Within DFT (r2SCAN), In substituting for Sn in ZrSnS3Se (space group Pmn21) (1 in 4) (remark: doubtful: it includes the strain energy of another functional's geometry) is found to have a substitution energy E_sub of 0.36 eV.

Within DFT (r2SCAN), an aluminum-for-vanadium substitution in B2 VRu (substituted fraction x = 1/16) is found to have a substitution energy E_sub of -1.92 eV.